DFT results

Within r2SCAN+rVV10, KTlBa2I6 (R3) is found to have an energy above hull (E$_{hull}$) of 80 meV/atom, a cohesive energy (E$_{coh}$) of 3.31 eV/atom, a calculated density of 4.20 g cm⁻³ and a spin-orbit-corrected formation energy per atom of -1.630 eV/atom.